Simulation summary

formula	system	method	remark	most stable defect charge state at the valence-band edge of 4H-SiC [e]	stable charge state at the CBM of 4H-SiC [e]
C vacancy with added 3 H near the interface of nitrided SiO2 on the polar faces of 4H-SiC	3.8 Å into the 4H-SiC from interface 1 (4H-SiC Si face (0001), SiO2 nitrided)	HSE06	one site in one model; shallow levels aren't counted	3	-1